First-principles data

Calculations on Pb on Al's site in GaAlSb2 in P-4m2 (an ordered alloy) with DFT-HSE06 yield a minimum Pb–Sb interatomic distance in charge state +1 of 2.84 Å and a Pb displacement from the ideal lattice site, charge state +1 of 0.02 Å.